{"compound": "aluminum diffusion along the coincidence-site-lattice interface between rhodium (111) and nitrogen-terminated TiN(111)", "system": "16:13 coincidence cell, rotation angle 13.9°, TiN strained by -0.4% and -0.4%", "method": "PBEsol", "remark": "the same calculation in r2SCAN missed its lab check; an idealized interface", "solute segregation energy from the preferred site in bulk rhodium (negative for binding) [eV]": -0.20}